First-principles data

* bixbyite In2O3 [Ia-3], Ga on In's site next to a vacancy of In, charge 0, spin 1/2, on the In site with 6 O at a mean 2.19 Å and the In site with 6 O at a mean 2.19 Å, about C1 symmetry, nucleus: In with 6 O at 2.09 to 2.49 Å, 2.49 Å from the atom with the most spin: PBEsol on HSE06 geometries (remark: the isotropic part lacks core polarization) Fermi contact hyperfine parameter a of ¹¹⁵In -29.3 MHz, axial component of the ¹¹⁵In hyperfine tensor, (A∥ − a_iso)/2 0.72 MHz